Calculated properties

| Crystal | Symmetry | Case | Theory | Remark | Formation energy [eV] |
|---|---|---|---|---|---|
| SnGe8Si3 | Cm | Ge_Si (q = 0) (next to 3 Ge and 1 Si), 24-atom supercell, referenced to the pure elements | GGA-PBEsol | doubtful: it relaxed to a cell whose proportions differ from the given one's by over 8% | -0.02 |
| Rh5VSc2B2 | P4/mbm | v_Rh (q = 0) (4-fold site), 40-atom supercell, referenced to the pure elements | PET-OMat-S (machine-learned potential) | - | 2.49 |
| Mn2YGe2 | I4/mmm | Y_i (q = 0), 25-atom supercell, referenced to the pure elements | mBEEF | doubtful: it includes the strain energy of another functional's geometry | 4.55 |
| In6Al2P7Sb | R3m | neutral P-on-In antisite (site 4 of 6), 48-atom cell, from the pure elements | SCAN+rVV10 | doubtful: it includes the strain energy of another functional's geometry | 1.08 |
| SnGe6Si9 | Pm | H_i (q = 0), 32-atom supercell, referenced to the pure elements | SOGGA | doubtful: it includes the strain energy of another functional's geometry | 1.23 |
| ZnCd5Se4Te2 | Cm | V_Se (q = 0) (site 1 of 4), 36-atom supercell, referenced to the pure elements | PET-OMat-S (machine-learned potential) | - | 2.65 |
| CmPt2 | Fd-3m | Cm_Pt (q = 0), 24-atom supercell, Cm-rich conditions | GGA-PBEsol | - | 0.55 |
| GaIn5P3As3 | Pm | V_In (q = 0) (site 2 of 5), 24-atom supercell, referenced to the pure elements | TM | doubtful: it includes the strain energy of another functional's geometry | 3.19 |
| W11NbTa4 | P-4m2 | V_Ta (q = 0) (next to 8 W), 32-atom supercell, referenced to the pure elements | r²SCAN | - | 4.69 |
| Ga6InSb7 | P1 | V_Sb (q = 0) (site 5 of 7), 28-atom supercell, referenced to the pure elements | PET-OMat-S (machine-learned potential) | doubtful: a label or description may not fit the structure that was computed | 2.35 |
| Bi2PtSe | R-3m | V_Bi (q = 0), 28-atom supercell, referenced to the pure elements | AM05 | doubtful: it includes the strain energy of another functional's geometry | 2.16 |
| Al2Pd7Sr3 | C2/m | Pd_Al (q = 0), 36-atom supercell, referenced to the pure elements | HSE06 | doubtful: it includes the strain energy of another functional's geometry | 1.42 |
| Na5H4F | R-3m | Li_i (q = 0), 40-atom supercell, referenced to the pure elements | PBEsol+D3(BJ) | doubtful: it includes the strain energy of another functional's geometry | 1.93 |
| MoV11 | Immm | v_V (q = 0) (site 1 of 5), in the molybdenum-rich limit, using a cell of 24 atoms | MACE-MPA-0 (machine-learned potential) | - | 2.79 |
| Ta2Ti2GeSi | P4mm | V_Ge (q = 0), 24-atom supercell, referenced to the pure elements | r²SCAN | - | 3.98 |
| Co2GeSi | R3 | V_Ge (q = 0) (site 2 of 2), 32-atom supercell, referenced to the pure elements | r²SCAN | doubtful: the cells may be in different spin or electronic states, so their differences needn't come from the stated change | 0.70 |